Computed values

crystal & system & theory & hole effective mass (harmonic mean over directions) [m0] & E$_{strain}$ [meV/atom] \\
\hline
CuAlTe$_2$ & isolated sheet, +3% in-plane uniaxial strain perpendicular to the shortest lattice vector & PW91 & 0.401 & 5.929 \\